Simulation summary

Within r²SCAN, monoclinic Na2CdPd2O6 (C2/m, monoclinic) is found to have a computed minimum direct band gap of 1.55 eV.